DFT results

B5AlP4As2 (Cm) was studied in GFN1-xTB (tight binding), where its Debye temperature derived from elastic moduli equals 701.5 K.
Within PBE+D3(BJ), the In-Ga-Bi compound In2GaBi3 (C222) ((100)-plane biaxial strain: +1.6%, cell clamped out of plane) is found to have a density of states within about 0.4 eV of the Fermi energy of 0.373 states/eV per atom.
Within PBEsol, ZrTi7N4 (Amm2) (-3% uniaxial strain along [001]) is found to have a density of states within about 0.4 eV of the Fermi energy of 0.533 states/eV per atom.
Sb2Ga2N3As (Cm) was studied in PBE (remark: doubtful: the result may have an error that comes from the set-up or the analysis), where its mean radius of the first coordination shell around the antimony site equals 2.438 Å.
ordered Cd0.2Mg0.8O (I-4m2) was studied in LDA, where its electron effective mass m* equals 0.33 mₑ.
Within PBE+D3(BJ), SnGeGaSb3Te8 (Pm) (-1.2% uniaxial strain along [010]) (remark: doubtful) is found to have an E_strained − E_unstrained of 0.643 meV per atom.
La2O2Se (P-3m1) (-2% (0001) biaxial strain) was studied in PBE, where its lowest optical phonon frequency at Γ (imaginary shown as negative) equals 99.43 1/cm.
Within PBEsol, rubidium chloride (RbCl) (Pm-3m) (+1% (110) biaxial strain) is found to have an E_strained − E_unstrained of 0.541 meV per atom and a mean in-plane stress σ_∥ (positive = tensile) of 0.357 GPa.